Computed values

Calculations on an O atom (bonded to 3 Al at 1.81 to 1.88 Å; 5.4 Å from the defect's centre; 3.2 Å into the amorphous Al2O3 from the interface at the Ga face (0001) of GaN) at an O vacancy (charge 0; 1.1 Å into the amorphous Al2O3 from the interface at the Ga face (0001) of GaN) in a stack of Al₂O₃ film on the GaN(0001) substrate with PBEsol ΔSCF on HSE06 geometries (remark: atoms' shifts narrowly missed their lab check; one small model of the interface; the glass has partly ordered) yield a core-hole screening part of the oxygen 1s XPS peak shift from the mean position inside the defect-free amorphous Al₂O₃ layer of -0.26 eV. With r2SCAN ΔSCF on r2SCAN+rVV10 geometries, we obtain for a surface O atom (bonded to H and 2 Zn; donating an H bond to O; 0.1 Å above the adsorbate-free surface's top heavy atom) beside the adsorbed product of the step O-In(NMe2)2* + H2O → O-In(NMe2)(OH)* + HNMe2 (earlier: In(NMe2)3 monomer binds at O-H and loses NMe2 as HNMe2) on hydroxylated wurtzite ZnO(0001) (5.6 bridging OH/nm²) (coverage 0.92 × 10¹⁴ cm⁻²) (remark: its lab check passed, but had no case like this; the slab has an unscreened polarization field; the product may have lower forms) a ΔBE_final(O 1s) vs. substrate peak of 0.72 eV.